At the rVV10 level, a free-standing 2D crystal of CrTa2S5Se (Cm) (2 ML) shows a D(E) averaged from about 0.2 eV below to about 0.2 eV above EF of 0.473 states/eV per atom, a spin polarization near EF of -93.82 % and a largest single-site spin moment (m_max) of 1.766 μB. According to TM, HfB12 (001) (Fm-3m) (d_slab = 7.3 Å) has a D(E) averaged from about 0.2 eV below to about 0.2 eV above EF of 0.215 states/eV per atom. According to r²SCAN, Cu4MnTe4 (I-42m) has a D(E) averaged from about 0.2 eV below to about 0.2 eV above EF of 0.421 states/eV per atom, a spin polarization near EF of 29.71 % and a largest single-site spin moment (m_max) of 3.918 μB. At the r²SCAN level, AlZn3Ca (100) (I4mm) (d_slab = 4.2 Å) shows a D(E) averaged from about 0.2 eV below to about 0.2 eV above EF of 0.515 states/eV per atom.